Q: What does DFT (r2SCAN) give for a neutral Au vacancy (next to 2 Au and 6 Sn) in AuCuSn2 [P-3m1] (36-atom cell)?
A: The DOS within ~0.4 eV of EF is 0.337 states/eV per atom.

Task: estimate the TM result for a neutral W vacancy in orthorhombic WTa₅ [Cmmm, #65] (calculated in a cell of 24 atoms).
Answer: DOS within ~0.4 eV of EF 1.144 states/eV per atom

Q: What does EAM (force field) give for orthorhombic Al₄AgCu₃Co₂ [Amm2, #38]?
A: The GH is 36.50 GPa, the Young's modulus (Voigt–Reuss–Hill average) is 98.31 GPa, the maximum phonon frequency at Γ (simulation cell) is 298.0 cm-1, the ΔH_mix relative to CoCu₂Al₂ (I4/mmm) and CoAg₂Al₂ (I4/mmm) is 6.585 meV/atom, the Voigt-Reuss-Hill Poisson ratio ν_VRH is 0.347 and the longitudinal sound speed in the polycrystalline material is 5.051 km s⁻¹.

Task: estimate the DFT (PBEsol) result for tetragonal Al₅Ni₂Co₂Ir [P4mm, #99].
Answer: computed energy band gap 0.00 eV